Relaxed structures from a DFT study of a regular Ga-O bond near the interface of HfO2 on GaN(0001)

They can include metastable forms and reference structures, such as a clean host or a free molecule. Learned potentials proposed many of the starting structures, and made any amorphous part.

A reaction's end (Ga75H6Hf36N75O73), relaxed in r2SCAN:
265
Lattice="11.4785 0 0 -0.4415 11.47 0 0.3635 -0.1144 23.3649" pbc="T T T"
N 8.909 2.611 0.04
N 6.723 0.432 0.075
N 0.581 1.633 0.115
N 5.763 3.424 0.06
N 2.553 4.018 0.138
N 10.953 4.742 0.136
N 4.875 6.41 0.139
N 10.268 7.881 0.087
N 0.995 10.278 0.11
N 1.849 7.057 0.185
N 7.012 8.643 0.211
N 4.165 9.363 0.201
N 3.65 1.012 0.302
N 8.004 5.654 0.262
N 9.331 10.948 0.302
Ga 4.358 4.598 0.737
Ga 0.558 8.455 0.715
Ga 8.833 9.089 0.707
Ga 2.797 10.621 0.746
Ga 8.481 0.861 0.789
Ga 5.385 1.655 0.83
Ga 10.693 2.934 0.774
Ga 7.536 3.808 0.772
Ga 1.236 5.295 0.819
Ga 9.825 6.126 0.826
Ga 5.844 10.094 0.841
Ga 2.241 2.236 0.891
Ga 3.553 7.638 0.928
Ga 6.635 6.869 0.962
Ga -0.335 11.421 0.954
N 8.457 0.774 2.745
N 7.561 3.828 2.742
N 4.431 4.591 2.726
N 0.505 8.409 2.711
N 8.877 9.149 2.709
N 2.727 10.687 2.738
N 5.365 1.556 2.767
N 2.258 2.27 2.818
N 10.661 3.013 2.758
N 1.339 5.335 2.773
N 9.761 6.115 2.777
N 3.569 7.64 2.842
N 5.819 9.988 2.791
N 6.654 6.868 2.857
N -0.383 11.438 2.852
Ga 6.696 0.291 3.419
Ga 3.602 0.995 3.402
Ga 8.888 2.549 3.403
Ga 5.783 3.345 3.39
Ga 2.68 4.074 3.406
Ga 11.066 4.81 3.41
Ga 8.007 5.596 3.436
Ga 4.878 6.346 3.443
Ga 1.782 7.12 3.416
Ga 10.214 7.908 3.382
Ga 7.127 8.68 3.413
Ga 4.048 9.439 3.412
Ga 0.974 10.161 3.41
Ga 9.303 10.924 3.398
Ga 0.489 1.765 3.451
N 5.785 3.315 5.341
N 10.199 7.892 5.348
N 9.309 10.929 5.349
N 6.683 0.251 5.361
N 3.59 0.998 5.351
N 0.482 1.766 5.388
N 8.876 2.535 5.362
N 2.688 4.071 5.36
N 11.072 4.823 5.37
N 7.991 5.595 5.385
N 4.894 6.358 5.381
N 1.796 7.115 5.376
N 7.118 8.654 5.368
N 4.032 9.412 5.363
N 0.941 10.164 5.362
Ga 8.448 0.742 6.005
Ga 5.356 1.524 5.982
Ga 2.261 2.275 5.984
Ga 10.638 3.045 6.021
Ga 7.548 3.805 6.008
Ga 4.457 4.574 5.997
Ga 1.358 5.331 6.022
Ga 9.76 6.113 6.008
Ga 6.658 6.876 6.018
Ga 3.568 7.632 6.008
Ga 0.474 8.389 6.018
Ga 8.88 9.155 6.024
Ga 5.794 9.931 5.998
Ga 2.706 10.682 5.995
Ga 11.078 11.436 5.983
N 11.513 -0.037 7.926
N 5.364 1.507 7.922
N 2.262 2.269 7.924
N 4.463 4.569 7.932
N 5.784 9.918 7.943
N 2.696 10.669 7.936
N 8.45 0.718 7.954
N 10.64 3.041 7.978
N 7.544 3.793 7.962
N 1.355 5.321 7.993
N 9.743 6.107 7.966
N 6.643 6.873 7.979
N 3.562 7.62 7.967
N 0.456 8.379 7.975
N 8.877 9.15 7.983
Ga 3.596 0.993 8.545
Ga 6.675 0.223 8.584
Ga 0.502 1.736 8.562
Ga 8.87 2.499 8.582
Ga 5.758 3.287 8.588
Ga 2.722 4.04 8.581
Ga 11.045 4.835 8.623
Ga 7.975 5.591 8.581
Ga 4.872 6.333 8.623
Ga 1.795 7.123 8.602
Ga 7.105 8.667 8.625
Ga 4.027 9.406 8.593
Ga 0.921 10.177 8.564
Ga 9.333 10.926 8.64
Ga 10.172 7.873 8.665
N 6.687 0.207 10.524
N 3.615 0.992 10.457
N 0.517 1.707 10.495
N 8.87 2.479 10.535
N 5.742 3.28 10.531
N 2.762 4.044 10.518
N 7.936 5.58 10.53
N 4.022 9.403 10.547
N 0.921 10.176 10.5
N 11.012 4.853 10.618
N 4.844 6.323 10.595
N 1.771 7.119 10.573
N 10.157 7.859 10.647
N 7.097 8.681 10.573
N 9.351 10.92 10.611
Ga 7.518 3.763 11.031
Ga 2.3 2.274 11.139
Ga 10.688 3.007 11.097
Ga 1.376 5.258 11.05
Ga 6.628 6.897 11.098
Ga 0.452 8.436 11.139
Ga 2.692 10.708 11.086
Ga 11.562 -0.039 11.235
Ga 8.428 0.68 11.178
Ga 5.364 1.485 11.161
Ga 3.546 7.64 11.17
Ga 9.633 6.097 11.329
Ga 5.761 9.948 11.252
Ga 4.473 4.53 11.354
Ga 8.847 9.157 11.351
H 0.978 3.324 12.295
O 1.889 5.432 12.841
O 2.697 1.982 12.95
O 10.412 2.646 12.909
O 7.462 3.654 12.895
O 6.435 6.937 12.946
H 8.822 9.234 12.908
O 2.662 10.809 12.909
O 5.494 1.258 12.967
O 0.644 8.671 13.024
O 0.419 0.089 13.099
O 8.308 0.591 13.115
O 9.075 6.131 13.132
O 3.445 7.8 13.082
O 5.71 9.928 13.122
O 4.772 4.423 13.238
H 1.658 4.619 13.361
Hf 0.774 2.084 13.768
Hf 8.732 2.457 13.928
Hf 1.625 7.161 13.928
Hf 3.985 0.821 14.081
Hf 6.75 5.236 14.059
Hf 5.187 8.101 14.172
Hf 1.22 10.292 14.331
Hf 6.958 11.013 14.637
O 1.536 3.671 14.739
O 0.024 6.058 14.662
O 5.115 6.241 14.874
O 8.782 4.183 15.037
O 6.873 8.958 14.985
Hf 9.537 6.214 15.058
O 1.862 0.979 15.191
Hf 4.008 4.514 15.219
O 3.02 10.579 15.297
O 10.418 1.907 15.375
O 2.558 6.011 15.423
O 1.466 8.338 15.547
O 5.686 0.278 15.562
O 7.785 1.701 15.616
O 4.18 2.366 15.591
O 6.021 4.105 15.745
O 7.582 6.423 15.751
O -0.133 10.224 15.812
O 8.574 10.665 15.909
O 4.269 8.417 16.138
Hf 0.8 4.852 16.196
O 9.762 7.933 16.293
Hf 10.668 0.214 16.624
Hf 7.796 8.656 16.712
Hf 6.084 2.126 16.75
O 10.109 5.194 16.781
Hf 9.388 3.146 16.878
Hf 4.271 10.365 16.865
Hf 2.554 1.902 16.969
O 2.591 4.037 17.006
Hf 2.936 7.188 17.066
O 4.5 5.604 17.173
Hf 0.038 8.645 17.192
O 6.311 10.054 17.179
O 11.491 3.462 17.407
O 0.81 6.499 17.447
Hf 6.641 5.45 17.46
O 7.525 3.485 17.598
O 0.889 1.096 17.683
O 3.556 0.365 17.828
O 9.806 1.48 18.035
O 6.723 7.455 18.04
O 2.041 8.891 17.97
O 4.375 2.664 18.25
O 10.63 10.239 18.164
O 6.175 0.829 18.338
O 8.498 5.918 18.643
Hf 10.479 5.737 18.74
O 8.262 9.428 18.689
Hf 3.682 4.548 18.81
O 4.487 9.823 18.888
O 3.072 6.601 19.052
O 10.717 7.716 19.101
Hf 11.539 2.319 19.155
O 5.757 4.825 19.241
Hf 6.471 10.476 19.179
O 1.94 3.28 19.381
O 10.134 3.853 19.494
Hf 4.407 0.993 19.692
Hf 7.917 7.522 19.812
Hf 2.908 8.937 19.785
Hf 9.726 10.443 19.93
O 11.467 0.578 20.286
O 8.447 0.13 20.401
O 6.512 8.902 20.516
O 2.525 10.732 20.501
O 5.598 2.417 20.738
O 5.838 -0.013 20.778
O 1.474 7.95 20.924
O 3.827 4.651 20.974
O 9.934 5.996 20.956
O 9.132 8.698 20.985
O 2.857 1.601 21.116
O 1.203 5.283 21.074
O 4.079 7.88 21.082
O 7.944 3.445 21.199
Hf 6.097 4.348 21.157
O 6.868 6.394 21.2
O 11.246 9.857 21.21
O 11.531 2.862 21.26
Hf 10.945 7.805 21.293
Hf 7.197 1.305 21.49
Hf 1.986 3.416 21.509
Hf 2.703 6.433 21.517
Hf 1.466 -0.025 21.599
Hf 9.944 4.021 21.579
Hf 5.786 8.016 22.116
H 8.233 5.779 22.64
H 3.986 1.007 22.652
H 9.774 10.851 22.654

A reaction's end (Ga75H6Hf36N75O73), relaxed in HSE06:
265
Lattice="11.4785 0 0 -0.4415 11.47 0 0.3635 -0.1144 23.3649" pbc="T T T"
N 6.722 0.423 0.085
N 8.956 2.603 0.09
N 5.781 3.379 0.084
N 2.571 3.978 0.114
N 4.896 6.388 0.12
N 1.839 7.026 0.146
N 10.252 7.873 0.101
N 0.997 10.253 0.118
N 0.573 1.586 0.194
N 10.981 4.723 0.156
N 7.001 8.637 0.211
N 4.169 9.348 0.221
N 8.012 5.638 0.274
N 9.333 10.925 0.334
N 3.67 0.978 0.371
Ga 4.376 4.572 0.72
Ga 0.556 8.429 0.707
Ga 8.82 9.077 0.728
Ga 8.487 0.845 0.788
Ga 10.738 2.91 0.826
Ga 7.551 3.788 0.782
Ga 1.264 5.262 0.802
Ga 9.837 6.109 0.828
Ga 5.842 10.079 0.848
Ga 2.8 10.596 0.77
Ga 5.394 1.627 0.872
Ga 2.249 2.201 0.9
Ga 6.633 6.861 0.947
Ga 3.56 7.61 0.893
Ga -0.334 11.384 0.993
N 4.444 4.575 2.719
N 0.513 8.391 2.71
N 8.883 9.133 2.727
N 8.469 0.761 2.753
N 5.38 1.54 2.803
N 2.269 2.257 2.834
N 10.679 3.002 2.794
N 7.576 3.815 2.755
N 1.357 5.317 2.764
N 9.778 6.101 2.782
N 6.665 6.855 2.85
N 3.578 7.62 2.82
N 5.827 9.975 2.8
N 2.73 10.665 2.762
N -0.374 11.412 2.888
Ga 6.712 0.273 3.427
Ga 3.61 0.977 3.406
Ga 8.902 2.534 3.409
Ga 5.796 3.335 3.391
Ga 2.697 4.059 3.402
Ga 11.085 4.801 3.412
Ga 8.021 5.588 3.428
Ga 4.888 6.334 3.428
Ga 1.797 7.103 3.4
Ga 10.225 7.893 3.385
Ga 7.131 8.665 3.413
Ga 4.058 9.417 3.405
Ga 0.983 10.137 3.426
Ga 9.309 10.91 3.411
Ga 0.505 1.746 3.464
N 5.801 3.309 5.346
N 6.699 0.237 5.368
N 3.602 0.986 5.357
N 0.497 1.757 5.403
N 8.896 2.524 5.372
N 2.704 4.064 5.362
N 11.09 4.815 5.376
N 8.012 5.593 5.379
N 4.91 6.352 5.375
N 1.812 7.108 5.365
N 10.215 7.882 5.356
N 7.131 8.647 5.369
N 4.046 9.402 5.363
N 0.953 10.154 5.38
N 9.323 10.921 5.364
Ga 8.46 0.732 6.007
Ga 5.371 1.51 5.967
Ga 2.276 2.267 5.976
Ga 10.657 3.039 6.027
Ga 7.569 3.805 5.987
Ga 4.472 4.571 5.989
Ga 1.374 5.329 6.008
Ga 9.779 6.102 6.011
Ga 6.677 6.869 6.006
Ga 3.58 7.626 5.998
Ga 0.493 8.378 6.016
Ga 8.891 9.147 6.023
Ga 5.807 9.918 5.999
Ga 2.721 10.672 5.995
Ga 11.092 11.431 5.992
N 11.531 -0.025 7.945
N 5.379 1.492 7.907
N 2.278 2.268 7.92
N 7.573 3.801 7.935
N 4.482 4.571 7.932
N 5.798 9.908 7.948
N 2.713 10.673 7.942
N 8.459 0.712 7.957
N 10.662 3.039 8
N 1.373 5.329 7.979
N 9.774 6.095 7.977
N 6.672 6.873 7.969
N 3.575 7.624 7.96
N 0.483 8.379 7.975
N 8.889 9.151 7.982
Ga 3.613 0.998 8.531
Ga 5.799 3.273 8.528
Ga 2.723 4.045 8.542
Ga 6.684 0.212 8.582
Ga 0.531 1.742 8.577
Ga 8.873 2.498 8.555
Ga 11.089 4.834 8.639
Ga 7.997 5.591 8.579
Ga 4.901 6.353 8.592
Ga 1.815 7.119 8.603
Ga 10.194 7.877 8.642
Ga 7.121 8.661 8.632
Ga 4.04 9.408 8.593
Ga 0.936 10.179 8.563
Ga 9.348 10.926 8.638
N 6.686 0.196 10.528
N 3.631 1.007 10.454
N 0.565 1.753 10.543
N 8.853 2.471 10.508
N 5.801 3.255 10.454
N 2.757 4.036 10.481
N 7.974 5.582 10.531
N 4.025 9.416 10.548
N 0.928 10.193 10.498
N 4.874 6.354 10.56
N 1.794 7.117 10.587
N 10.187 7.871 10.601
N 7.11 8.677 10.587
N 9.37 10.935 10.605
N 11.099 4.823 10.664
Ga 10.637 2.975 11.029
Ga 7.538 3.777 11.04
Ga 2.358 2.265 11.118
Ga 4.517 4.528 11.119
Ga 1.471 5.283 11.127
Ga 6.663 6.892 11.135
Ga 0.464 8.447 11.123
Ga 2.7 10.718 11.079
Ga 8.428 0.664 11.169
Ga 5.382 1.49 11.151
Ga 3.563 7.657 11.188
Ga 11.573 -0.019 11.256
Ga 9.701 6.109 11.287
Ga 8.876 9.154 11.335
Ga 5.764 9.939 11.273
O 10.433 2.424 12.807
O 7.508 3.668 12.916
O 4.804 4.23 12.945
O 2.135 5.326 12.942
H 8.867 9.226 12.891
O 2.519 11.021 12.864
O 5.33 1.298 12.951
O 2.472 2.407 13.014
O 6.421 6.893 12.98
O 0.642 8.628 12.995
O 0.362 0.071 13.12
O 8.225 0.563 13.093
O 9.297 6.206 13.069
O 3.412 7.888 13.074
O 5.64 9.911 13.14
H 11.338 4.089 13.285
H 0.573 4.303 13.333
Hf 8.747 2.416 13.907
Hf 1.578 7.083 13.909
Hf 0.665 1.954 13.974
Hf 6.446 5.102 14.069
Hf 3.897 0.844 14.163
Hf 5.159 8.044 14.18
Hf 1.218 10.226 14.325
Hf 3.38 4.362 14.362
O 4.719 6.044 14.614
Hf 6.863 11.058 14.648
O -0.003 6.055 14.732
O 9.081 4.073 15.005
Hf 9.455 6.184 15.007
O 6.843 8.983 14.986
O 1.836 0.82 15.121
O 1.511 3.41 15.245
O 3.057 10.492 15.187
O 10.465 1.842 15.371
O 2.441 5.923 15.445
O 5.551 0.398 15.537
O 7.733 1.681 15.529
O 3.976 2.537 15.467
O 7.462 6.255 15.55
O 1.481 8.303 15.494
O 6.02 4.084 15.751
O 11.327 10.159 15.802
O 8.559 10.738 15.873
O 4.296 8.405 16.098
O 9.698 7.944 16.232
Hf 0.72 4.972 16.351
Hf 10.739 0.191 16.677
Hf 6.007 2.229 16.695
Hf 7.87 8.886 16.669
Hf 9.401 3.148 16.884
O 9.984 5.268 16.861
Hf 4.184 10.413 16.855
Hf 3 7.154 17.008
Hf 2.526 2.25 17.058
O 6.24 10.189 17.119
Hf 0.008 8.595 17.174
O 4.678 5.879 17.313
O 2.44 4.375 17.394
Hf 6.701 5.464 17.407
O 7.558 3.465 17.542
O 0.739 6.614 17.526
O 0.855 1.221 17.553
O 11.392 3.63 17.633
O 3.553 0.54 17.714
O 6.944 7.505 17.879
O 2.067 8.913 17.873
O 9.822 1.453 18.035
O 4.435 2.85 18.107
O 10.637 10.205 18.193
O 6.112 0.929 18.346
O 8.199 9.591 18.675
Hf 3.856 4.763 18.807
O 8.416 5.794 18.835
O 4.428 9.845 18.84
Hf 10.38 5.62 18.872
O 3.096 6.743 19.073
O 10.421 7.649 19.129
Hf 11.533 2.265 19.202
O 5.892 4.852 19.244
Hf 6.376 10.578 19.16
O 2.146 2.713 19.33
Hf 4.333 1.173 19.616
O 10.08 3.722 19.658
Hf 7.916 7.598 19.709
Hf 2.862 8.934 19.725
Hf 9.65 10.486 19.955
O 11.403 0.571 20.321
O 8.361 0.173 20.43
O 6.438 8.917 20.428
O 2.341 10.713 20.372
O 5.718 0.071 20.732
O 5.558 2.515 20.695
O 1.389 5.118 20.754
O 1.356 7.892 20.849
O 3.927 4.719 20.958
O 9.041 8.749 20.998
O 10.085 5.898 21.079
O 4.003 7.935 21.142
Hf 6.173 4.416 21.155
O 6.899 6.469 21.182
O 11.164 9.872 21.249
O 2.964 1.483 21.34
O 11.691 2.857 21.297
O 7.941 3.413 21.284
Hf 10.843 7.838 21.299
Hf 2.155 3.348 21.433
Hf 2.647 6.448 21.44
Hf 7.097 1.342 21.498
Hf 1.445 -0.051 21.624
Hf 10.006 3.925 21.686
Hf 5.79 8.029 22.065
H 3.978 0.969 22.719
H 8.274 5.762 22.65
H 9.805 10.807 22.691

A reaction's end (Ga75H6Hf36N75O73), relaxed in HSE06:
265
Lattice="11.4785 0 0 -0.4415 11.47 0 0.3635 -0.1144 23.3649" pbc="T T T"
N 6.724 0.435 0.083
N 0.581 1.63 0.135
N 8.914 2.611 0.057
N 5.763 3.423 0.069
N 2.557 4.017 0.148
N 4.874 6.416 0.148
N 10.266 7.883 0.094
N 0.993 10.278 0.119
N 10.952 4.74 0.152
N 1.851 7.057 0.199
N 7.01 8.644 0.219
N 4.166 9.363 0.215
N 3.65 1.012 0.314
N 8.002 5.654 0.27
N 9.332 10.947 0.316
Ga 4.361 4.599 0.743
Ga 0.556 8.455 0.722
Ga 8.833 9.089 0.717
Ga 8.482 0.86 0.799
Ga 5.384 1.656 0.838
Ga 10.697 2.932 0.789
Ga 7.537 3.808 0.777
Ga 1.237 5.292 0.826
Ga 9.823 6.127 0.832
Ga 5.843 10.094 0.85
Ga 2.795 10.622 0.755
Ga 2.243 2.235 0.902
Ga 3.554 7.641 0.94
Ga 6.635 6.869 0.969
Ga -0.334 11.42 0.966
N 7.562 3.828 2.748
N 4.432 4.592 2.731
N 0.505 8.409 2.717
N 8.877 9.148 2.716
N 2.728 10.687 2.746
N 8.458 0.774 2.752
N 5.366 1.556 2.774
N 2.26 2.27 2.827
N 10.663 3.012 2.769
N 1.34 5.334 2.779
N 9.762 6.115 2.783
N 5.82 9.989 2.797
N 6.655 6.868 2.863
N 3.57 7.639 2.851
N -0.382 11.437 2.862
Ga 6.697 0.291 3.424
Ga 3.604 0.995 3.407
Ga 8.889 2.549 3.407
Ga 5.784 3.345 3.393
Ga 2.682 4.074 3.41
Ga 11.067 4.81 3.413
Ga 8.008 5.595 3.439
Ga 4.879 6.347 3.448
Ga 1.783 7.119 3.418
Ga 10.215 7.908 3.385
Ga 7.127 8.68 3.417
Ga 4.05 9.439 3.416
Ga 0.975 10.159 3.416
Ga 9.304 10.924 3.403
Ga 0.491 1.764 3.457
N 5.787 3.315 5.344
N 10.201 7.892 5.35
N 6.685 0.251 5.364
N 3.593 0.997 5.354
N 0.485 1.766 5.392
N 8.878 2.535 5.365
N 2.69 4.071 5.363
N 11.075 4.824 5.373
N 7.993 5.595 5.386
N 4.896 6.357 5.384
N 1.798 7.115 5.378
N 7.119 8.654 5.371
N 4.034 9.412 5.365
N 0.943 10.163 5.366
N 9.311 10.929 5.352
Ga 8.45 0.742 6.004
Ga 5.359 1.524 5.982
Ga 2.264 2.276 5.985
Ga 10.64 3.045 6.02
Ga 7.55 3.805 6.008
Ga 4.459 4.574 5.998
Ga 1.361 5.33 6.021
Ga 9.762 6.113 6.006
Ga 6.66 6.875 6.017
Ga 3.57 7.632 6.008
Ga 0.477 8.388 6.017
Ga 8.882 9.155 6.023
Ga 5.796 9.931 5.998
Ga 2.708 10.681 5.995
Ga 11.081 11.436 5.983
N 11.517 -0.036 7.925
N 5.367 1.507 7.921
N 2.266 2.27 7.925
N 4.466 4.569 7.932
N 5.786 9.918 7.941
N 2.7 10.669 7.935
N 8.453 0.719 7.952
N 10.643 3.04 7.976
N 7.547 3.793 7.961
N 1.358 5.321 7.991
N 9.746 6.107 7.963
N 6.645 6.872 7.977
N 3.566 7.619 7.966
N 0.46 8.38 7.973
N 8.879 9.15 7.98
Ga 3.6 0.992 8.54
Ga 6.678 0.223 8.578
Ga 0.506 1.736 8.558
Ga 8.873 2.5 8.577
Ga 5.761 3.287 8.585
Ga 2.725 4.041 8.578
Ga 11.048 4.835 8.617
Ga 7.978 5.592 8.577
Ga 4.876 6.333 8.62
Ga 1.798 7.123 8.598
Ga 7.107 8.665 8.618
Ga 4.03 9.405 8.59
Ga 0.925 10.177 8.561
Ga 9.337 10.926 8.633
Ga 10.176 7.873 8.658
N 6.692 0.205 10.516
N 3.621 0.989 10.45
N 0.524 1.709 10.491
N 8.875 2.48 10.528
N 5.747 3.278 10.528
N 2.766 4.045 10.516
N 7.939 5.581 10.524
N 4.025 9.401 10.543
N 0.926 10.176 10.495
N 11.015 4.852 10.607
N 4.848 6.323 10.59
N 1.775 7.118 10.566
N 10.165 7.86 10.636
N 7.1 8.678 10.564
N 9.357 10.922 10.601
Ga 7.523 3.764 11.023
Ga 1.377 5.258 11.041
Ga 2.308 2.271 11.124
Ga 10.693 3.007 11.09
Ga 6.631 6.896 11.093
Ga 0.458 8.436 11.131
Ga 2.696 10.707 11.082
Ga 11.567 -0.038 11.227
Ga 8.434 0.681 11.165
Ga 5.369 1.481 11.153
Ga 3.548 7.638 11.164
Ga 5.766 9.946 11.241
Ga 4.479 4.529 11.348
Ga 9.639 6.099 11.316
Ga 8.852 9.157 11.332
H 0.973 3.34 12.292
O 1.86 5.437 12.839
O 2.691 1.985 12.937
O 10.416 2.631 12.897
O 7.471 3.66 12.887
O 6.434 6.933 12.942
H 8.825 9.236 12.893
O 2.655 10.812 12.905
O 5.487 1.246 12.958
O 0.654 8.668 13.017
O 0.419 0.087 13.092
O 8.309 0.596 13.1
O 9.1 6.14 13.119
O 3.446 7.792 13.078
O 5.716 9.922 13.111
O 4.777 4.426 13.236
H 1.627 4.626 13.35
Hf 0.778 2.084 13.756
Hf 8.737 2.459 13.917
Hf 1.624 7.163 13.931
Hf 6.732 5.229 14.049
Hf 3.977 0.821 14.074
Hf 5.189 8.099 14.165
Hf 1.215 10.297 14.327
Hf 6.948 11.022 14.613
O 1.51 3.667 14.748
O 0.022 6.071 14.675
O 5.105 6.241 14.869
O 8.796 4.177 15.026
Hf 9.528 6.221 15.047
O 6.859 8.972 14.988
O 1.867 0.98 15.175
Hf 4.005 4.52 15.226
O 3.017 10.587 15.291
O 10.409 1.913 15.378
O 2.55 6.01 15.426
O 1.459 8.344 15.546
O 5.681 0.274 15.556
O 7.768 1.697 15.586
O 4.179 2.367 15.584
O 6.013 4.105 15.74
O 7.574 6.403 15.726
O -0.137 10.231 15.812
O 8.558 10.675 15.905
O 4.257 8.422 16.13
Hf 0.794 4.862 16.197
O 9.749 7.94 16.284
Hf 10.664 0.219 16.628
Hf 6.085 2.123 16.739
Hf 7.798 8.694 16.708
O 10.092 5.21 16.775
Hf 9.392 3.156 16.865
Hf 4.265 10.366 16.863
Hf 2.563 1.903 16.958
O 2.585 4.034 17.004
Hf 2.93 7.191 17.066
O 4.497 5.598 17.169
Hf 0.029 8.642 17.185
O 6.296 10.052 17.193
O 11.465 3.512 17.449
Hf 6.645 5.449 17.449
O 0.811 6.504 17.444
O 7.524 3.481 17.575
O 0.878 1.132 17.659
O 3.545 0.365 17.827
O 9.809 1.494 18.027
O 6.748 7.453 18.019
O 2.031 8.88 17.974
O 4.369 2.662 18.242
O 10.618 10.24 18.158
O 6.158 0.825 18.33
Hf 10.466 5.718 18.744
O 8.488 5.896 18.666
O 8.25 9.437 18.693
Hf 3.683 4.549 18.809
O 4.469 9.829 18.888
O 3.079 6.602 19.048
O 10.705 7.7 19.096
Hf 11.538 2.325 19.161
O 5.759 4.821 19.231
Hf 6.455 10.476 19.187
O 1.951 3.271 19.39
O 10.134 3.847 19.529
Hf 4.407 0.996 19.684
Hf 7.903 7.525 19.8
Hf 2.899 8.929 19.789
Hf 9.719 10.444 19.929
O 11.466 0.574 20.278
O 8.44 0.127 20.403
O 6.499 8.891 20.511
O 2.506 10.719 20.501
O 5.605 2.416 20.734
O 5.836 -0.007 20.773
O 1.468 7.93 20.927
O 3.841 4.653 20.974
O 9.964 5.983 20.969
O 9.127 8.69 20.97
O 2.862 1.582 21.127
Hf 6.107 4.345 21.144
O 1.229 5.263 21.103
O 4.07 7.886 21.099
O 7.948 3.433 21.218
O 6.864 6.395 21.202
O 11.232 9.859 21.213
O 11.548 2.854 21.271
Hf 10.935 7.805 21.291
Hf 7.196 1.306 21.494
Hf 2.003 3.408 21.511
Hf 2.708 6.43 21.534
Hf 1.461 -0.028 21.599
Hf 9.959 4.012 21.601
Hf 5.785 8.012 22.123
H 8.229 5.778 22.65
H 3.978 1.008 22.666
H 9.781 10.846 22.671
